DFT results

## Ag2S (silver sulphide) (Cmcm)
DD-RSH-CAM with spin-orbit coupling results
calculated band gap: 2.0 eV
observed: Ag2S (P21/c): band gap 1.03 eV

## F2O4PbTh2 (P-3m1)
r2SCAN results
density: 9.26 g/cm³
energy above competing phases: 31 meV/atom
cohesive energy: 6.71 eV/atom

## NaScF4 (sodium scandium tetrafluoride) (C2/c)
r2SCAN results
calculated band gap: 7.2 eV

## BiS3Tl3 (R3m)
DD-RSH-CAM with spin-orbit coupling results
calculated excess of the least direct gap over the band gap by DD-RSH-CAM: 0.00 eV

## NaFeF4 (sodium tetrafluoroferrate) (C2/c)
r2SCAN+U results
calculated band gap: 3.9 eV

## HfLuO4Rb (P2/m)
HSEsol results
volume: 14 Å³/atom

## CuLuS2 (P3m1)
r2SCAN results
energy of formation: -1.6 eV/atom

## BaFO5V2 (P1)
r2SCAN+U results
density: 4.04 g/cm³

## Rb3Sb7 (R3m)
r2SCAN+rVV10 results
energy of formation: -0.3 eV/atom

## F6K3La (P-3m1)
r2SCAN results
energy of formation: -3.5 eV/atom

## CuPt7 (Fm-3m)
PBE results
shear modulus: 72 GPa
Young's modulus: 197 GPa

## LiOsO2F2 (Pnc2)
r2SCAN results
energy of formation: -1.9 eV/atom